Computed values

DD-PBE0 on HSE06 geometries gives a Tc-on-Ga substitution in wurtzite GaN (charge +1, spin 1/2, about Cs symmetry, nucleus: Ga with 4 N at 1.94 to 1.98 Å, 3.26 Å from the atom with the most spin) (remark: the isotropic part lacks core polarization) a ⁶⁹Ga isotropic hyperfine coupling of 49.1 MHz and a Ga-69 dipolar hyperfine constant A_dip (A∥ = A_iso + 2A_dip) of 4.52 MHz.
HSE06 predicts that a K-on-Ga substitution in beta-Ga₂O₃ [C2/m, No. 12] (charge +1, spin 3/2, on the Ga site with 4 O at a mean 1.84 Å, about C1 symmetry, nucleus: Ga with 6 O at 1.93 to 2.09 Å, 1.98 Å from the atom with the most spin) (remark: a lower, rearranged state exists; the isotropic part lacks core polarization) has a ⁶⁹Ga isotropic hyperfine coupling of -28.6 MHz and a Ga-69 dipolar hyperfine constant A_dip (A∥ = A_iso + 2A_dip) of 0.12 MHz.